Task: estimate the r²SCAN + spin-orbit coupling result for electrons in Ba2ZrSe2S2 (space group I4/mmm) (remark: The undoped crystal's own electrons and holes change the coefficient by 10 μV/K or more up to 10¹⁸ per cm³ at 600 K and up to 10¹⁹ at 900 K, and the second set's often at heavier doping and lower temperature too. Those values hang on the gap, and on giving electrons and holes the same relaxation time. r2SCAN usually makes a gap too narrow. HSE06 gives these bands a gap of 1.03 eV).
Answer: 300 K Seebeck coefficient when doped to 1e+18 carriers per cubic centimeter -449 μV/K, 300 K Seebeck coefficient when doped to 1e+19 carriers per cubic centimeter -251 μV/K and 300 K Seebeck coefficient when doped to 1e+20 carriers per cubic centimeter -69 μV/K

Task: estimate the HSE06 + spin-orbit coupling result for holes in RbCu3S2 (space group C2/m).
Answer: 300 K Seebeck coefficient when doped to 1e+18 carriers per cubic centimeter 606 μV/K, 300 K Seebeck coefficient when doped to 1e+19 carriers per cubic centimeter 408 μV/K, 300 K Seebeck coefficient when doped to 1e+20 carriers per cubic centimeter 214 μV/K and 300 K Seebeck coefficient when doped to 1e+21 carriers per cubic centimeter 37 μV/K

Task: estimate the r²SCAN + spin-orbit coupling result for electrons in DyCl3 (space group Cmcm).
Answer: 300 K Seebeck coefficient when doped to 1e+18 carriers per cubic centimeter -514 μV/K, 300 K Seebeck coefficient when doped to 1e+19 carriers per cubic centimeter -318 μV/K, 300 K Seebeck coefficient when doped to 1e+20 carriers per cubic centimeter -139 μV/K and 300 K Seebeck coefficient when doped to 1e+21 carriers per cubic centimeter -37 μV/K

Q: What does r²SCAN + spin-orbit coupling give for free carriers (electrons) in GeSiO4 (space group P3121, No. 152)?
A: The 300 K Seebeck coefficient when doped to 1e+18 carriers per cubic centimeter is -400 μV/K, the 300 K Seebeck coefficient when doped to 1e+19 carriers per cubic centimeter is -210 μV/K and the 300 K Seebeck coefficient when doped to 1e+20 carriers per cubic centimeter is -67 μV/K.

Task: estimate the r²SCAN + spin-orbit coupling result for mobile holes (h⁺) in RbY2CuS4 (space group Cmcm, No. 63) (remark: The undoped crystal's own electrons and holes change the coefficient by 10 μV/K or more up to 10¹⁸ per cm³ at 900 K, and the second set's often at heavier doping and lower temperature too. Those values hang on the gap, and on giving electrons and holes the same relaxation time. r2SCAN usually makes a gap too narrow. HSE06 gives these bands a gap of 1.98 eV).
Answer: 300 K Seebeck coefficient when doped to 1e+18 carriers per cubic centimeter 550 μV/K, 300 K Seebeck coefficient when doped to 1e+19 carriers per cubic centimeter 354 μV/K, 300 K Seebeck coefficient when doped to 1e+20 carriers per cubic centimeter 178 μV/K and 300 K Seebeck coefficient when doped to 1e+21 carriers per cubic centimeter 81 μV/K

Task: estimate the r²SCAN + spin-orbit coupling result for holes in MgHfPt2Sb2 (space group I-42d) (remark: The undoped crystal's own electrons and holes change the coefficient by 10 μV/K or more up to 10¹⁹ per cm³ at 300 K, up to 10¹⁹ at 600 K and up to 10²⁰ at 900 K, and the second set's often at heavier doping and lower temperature too. Those values hang on the gap, and on giving electrons and holes the same relaxation time. HSE06 gives these bands a gap of 0.07 eV).
Answer: 300 K Seebeck coefficient when doped to 1e+18 carriers per cubic centimeter 56 μV/K, 300 K Seebeck coefficient when doped to 1e+19 carriers per cubic centimeter 166 μV/K, 300 K Seebeck coefficient when doped to 1e+20 carriers per cubic centimeter 79 μV/K and 300 K Seebeck coefficient when doped to 1e+21 carriers per cubic centimeter 29 μV/K

Q: What does r²SCAN + spin-orbit coupling give for free carriers (electrons) in Sn2SeS3 (space group Cm, No. 8)?
A: The 300 K Seebeck coefficient when doped to 1e+18 carriers per cubic centimeter is -546 μV/K, the 300 K Seebeck coefficient when doped to 1e+19 carriers per cubic centimeter is -350 μV/K, the 300 K Seebeck coefficient when doped to 1e+20 carriers per cubic centimeter is -166 μV/K and the 300 K Seebeck coefficient when doped to 1e+21 carriers per cubic centimeter is -46 μV/K.

Q: What does HSE06 + spin-orbit coupling give for free carriers (electrons) in sodium aluminum hydride (NaAlH4) (space group I41/a, No. 88)?
A: The 300 K Seebeck coefficient when doped to 1e+18 carriers per cubic centimeter is -494 μV/K, the 300 K Seebeck coefficient when doped to 1e+19 carriers per cubic centimeter is -301 μV/K, the 300 K Seebeck coefficient when doped to 1e+20 carriers per cubic centimeter is -152 μV/K and the 300 K Seebeck coefficient when doped to 1e+21 carriers per cubic centimeter is -79 μV/K.

Q: What does HSE06 + spin-orbit coupling give for mobile holes (h⁺) in Sn3As4 (space group P-43m, No. 215)?
A: The 300 K Seebeck coefficient when doped to 1e+18 carriers per cubic centimeter is 641 μV/K, the 300 K Seebeck coefficient when doped to 1e+19 carriers per cubic centimeter is 443 μV/K, the 300 K Seebeck coefficient when doped to 1e+20 carriers per cubic centimeter is 246 μV/K and the 300 K Seebeck coefficient when doped to 1e+21 carriers per cubic centimeter is 66 μV/K.

Task: estimate the HSE06 + spin-orbit coupling result for free carriers (electrons) in cubic silicon diarsenide.
Answer: 300 K Seebeck coefficient when doped to 1e+18 carriers per cubic centimeter 6 μV/K, 300 K Seebeck coefficient when doped to 1e+19 carriers per cubic centimeter 6 μV/K, 300 K Seebeck coefficient when doped to 1e+20 carriers per cubic centimeter 7 μV/K and 300 K Seebeck coefficient when doped to 1e+21 carriers per cubic centimeter 5 μV/K

Task: estimate the HSE06 + spin-orbit coupling result for free carriers (electrons) in Ge3Sb4O12 (space group I-43d, No. 220).
Answer: 300 K Seebeck coefficient when doped to 1e+18 carriers per cubic centimeter -682 μV/K, 300 K Seebeck coefficient when doped to 1e+19 carriers per cubic centimeter -484 μV/K, 300 K Seebeck coefficient when doped to 1e+20 carriers per cubic centimeter -290 μV/K and 300 K Seebeck coefficient when doped to 1e+21 carriers per cubic centimeter -107 μV/K

Q: What does r²SCAN + spin-orbit coupling give for holes in NaSr3TaO6 (space group R-3c)?
A: The 300 K Seebeck coefficient when doped to 1e+18 carriers per cubic centimeter is 740 μV/K, the 300 K Seebeck coefficient when doped to 1e+19 carriers per cubic centimeter is 542 μV/K, the 300 K Seebeck coefficient when doped to 1e+20 carriers per cubic centimeter is 344 μV/K and the 300 K Seebeck coefficient when doped to 1e+21 carriers per cubic centimeter is 154 μV/K.

Q: What does HSE06 + spin-orbit coupling give for mobile holes (h⁺) in Rb2CuTaS4 (space group Fddd, No. 70)?
A: The 300 K Seebeck coefficient when doped to 1e+18 carriers per cubic centimeter is 714 μV/K, the 300 K Seebeck coefficient when doped to 1e+19 carriers per cubic centimeter is 516 μV/K, the 300 K Seebeck coefficient when doped to 1e+20 carriers per cubic centimeter is 318 μV/K and the 300 K Seebeck coefficient when doped to 1e+21 carriers per cubic centimeter is 127 μV/K.

Task: estimate the HSE06 + spin-orbit coupling result for electrons in Ca5As3F (space group I4/mcm).
Answer: 300 K Seebeck coefficient when doped to 1e+18 carriers per cubic centimeter -351 μV/K, 300 K Seebeck coefficient when doped to 1e+19 carriers per cubic centimeter -188 μV/K, 300 K Seebeck coefficient when doped to 1e+20 carriers per cubic centimeter -120 μV/K and 300 K Seebeck coefficient when doped to 1e+21 carriers per cubic centimeter -43 μV/K

Q: What does r²SCAN + spin-orbit coupling give for mobile holes (h⁺) in KAl(BH4)4 (space group Fddd, No. 70)?
A: The 300 K Seebeck coefficient when doped to 1e+18 carriers per cubic centimeter is 706 μV/K, the 300 K Seebeck coefficient when doped to 1e+19 carriers per cubic centimeter is 508 μV/K, the 300 K Seebeck coefficient when doped to 1e+20 carriers per cubic centimeter is 310 μV/K and the 300 K Seebeck coefficient when doped to 1e+21 carriers per cubic centimeter is 123 μV/K.

Q: What does HSE06 + spin-orbit coupling give for electrons in Y2SeS2 (space group Immm)?
A: The 300 K Seebeck coefficient when doped to 1e+18 carriers per cubic centimeter is -422 μV/K, the 300 K Seebeck coefficient when doped to 1e+19 carriers per cubic centimeter is -230 μV/K, the 300 K Seebeck coefficient when doped to 1e+20 carriers per cubic centimeter is -82 μV/K and the 300 K Seebeck coefficient when doped to 1e+21 carriers per cubic centimeter is -39 μV/K.